Simulation summary

Calculations on an unsupported (100) nanosheet comprising 6 cationic layers of orthorhombic Pca21-Hf₀.₅Zr₀.₅O₂ (c-axis polarization, alternating hafnium and zirconium planes, H₂O uptake of 1 per 26 Å² per side) with r²SCAN+rVV10 (remark: this method missed its lab check; the bare film is only metastable) yield a [E(slab + n H₂O) − E(bare slab) − n E(H₂O)]/n of -2.094 eV.